YScZr6Cu4 (I4mm) | PET-OMat-S (machine-learned potential) | formation energy: -0.1 eV atom⁻¹
ruthenium palladium silicide (Ru4PdSi5) (P4/mmm) | TM (remark: doubtful: it includes the strain energy of another functional's geometry) | formation energy: -0.7 eV atom⁻¹
titanium phosphide (TiP4) (C2/c) | r2SCAN meta-GGA | formation energy: -0.5 eV atom⁻¹
YNiAlGa intermetallic (Cmc21) | DFT-LDA (remark: doubtful: it includes the strain energy of another functional's geometry) | formation energy: -0.7 eV atom⁻¹
WGeAs (C2/m) | TPSS (remark: doubtful: it includes the strain energy of another functional's geometry) | formation energy: 0.0 eV atom⁻¹
RhCu4Ag4 intermetallic (I4/mmm) | MACE-MPA-0 (machine-learned potential) | formation energy: 0.1 eV atom⁻¹
NbMo2Al8 intermetallic (C2/m) | r²SCAN+D3(BJ)-ATM+SOC (remark: doubtful: it includes the strain energy of another functional's geometry) | formation energy: -0.4 eV atom⁻¹
ordered TiRu2Sn0.75Ge0.25 (Pm-3m) | r2SCAN meta-GGA | formation energy: -0.7 eV atom⁻¹
RhCu6Ag2 intermetallic (Imm2) | HSE06 hybrid DFT | formation energy: 0.1 eV atom⁻¹
Mg4Hf3ZrCu3AgIn4 (R3m) | BEEF-vdW (remark: doubtful: it includes the strain energy of another functional's geometry) | formation energy: 0.0 eV atom⁻¹
zirconium aluminum indium nitride (Zr6Al2InN3) (Cmcm) | r2SCAN meta-GGA | formation energy: -1.2 eV atom⁻¹
lithium magnesium titanium oxide (Li2MgTiO4) (I-4m2) | HSE06 hybrid DFT | formation energy: -2.7 eV atom⁻¹
Ta2RuAl3 intermetallic (P63/mmc) | OFR2 (remark: doubtful: it includes the strain energy of another functional's geometry) | formation energy: -0.4 eV atom⁻¹
Co6Pd2Ni intermetallic (C2/m) | vdW-DF2 (remark: doubtful: it includes the strain energy of another functional's geometry) | formation energy: 0.2 eV atom⁻¹
RhCo2Ni intermetallic (I4/mmm) | vdW-DF2 (remark: doubtful: it includes the strain energy of another functional's geometry) | formation energy: 0.1 eV atom⁻¹
Y6PdCu5 intermetallic (Cmmm) | PET-OMAD-S (machine-learned potential) | formation energy: -0.3 eV atom⁻¹